DFT results

## La2Pd4Ga3 in Cmce
r2SCAN results
V_zz(La): 4.84 ×10²¹ V/m²
η of the EFG at La: 0.63
magnitude of e²qQ/h at the La site: 24.1 MHz
highest nuclear quadrupole resonance frequency of lanthanum: 4.94 MHz

## Rh2Ti4S9 in P-3c1
r2SCAN results
V_zz(Rh): -0.20 ×10²¹ V/m²
η of the EFG at Rh: 0.42

## AgAlGeTe4 in I-4
r²SCAN+rVV10 results
V_zz(Ag): 1.71 ×10²¹ V/m²
η of the EFG at Ag: 0.00
V_zz(Al): 0.66 ×10²¹ V/m²
η of the EFG at Al: 0.00
magnitude of e²qQ/h at the Al site: 2.36 MHz
highest nuclear quadrupole resonance frequency of aluminum: 0.707 MHz

## Hf4SnAsN2 in P-6m2
r2SCAN results
V_zz(N): -0.40 ×10²¹ V/m²
η of the EFG at N: 0.00
magnitude of e²qQ/h at the N site: 0.198 MHz
highest nuclear quadrupole resonance frequency of nitrogen: 0.149 MHz